DFT results

Zn$_{2}$P$_{2}$Se$_{6}$ (space group R$\bar{3}$, No. 148) by r2SCAN+rVV10 -> calculated smallest direct gap 1.96 eV
TiBr$_{2}$ (space group P6$_{3}$/mmc, No. 194) by HSE06 -> calculated smallest direct gap 1.59 eV
BeS (space group P4$_{2}$/mnm, No. 136) by HSE06 -> calculated smallest direct gap 4.92 eV
BaSnGeSbAs (space group P42) by HSE06 -> calculated smallest direct gap 0.73 eV, ρ 5.50 g/cc, E$_{compound}$ − E$_{competing}$ phases 71 meV/atom
LiGaGe2N4 (space group Pc) by HSE06 -> calculated smallest direct gap 4.00 eV, ρ 5.27 g/cc, E$_{compound}$ − E$_{competing}$ phases -13 meV/atom
KBiTi$_{2}$O$_{6}$ (space group I4mm, No. 107) by HSE06 -> calculated smallest direct gap 4.17 eV [experiment: K0.5Bi0.5TiO3 (alloy, P4mm): optical gap = 3.01 eV (ceramic, direct, (αhν)^2 plot, UV-visible Tauc plot)]
Ag$_{3}$TaO$_{4}$ (space group P4$_{1}$22, No. 91) by r2SCANh -> calculated smallest direct gap 2.31 eV, calculated energy gap including spin-orbit interaction 1.99 eV, ρ 8.43 g/cc, E$_{compound}$ − E$_{competing}$ phases 48 meV/atom
MgAu$_{2}$O$_{4}$ (space group P2$_{1}$/c, No. 14) by r²SCAN -> calculated smallest direct gap 1.99 eV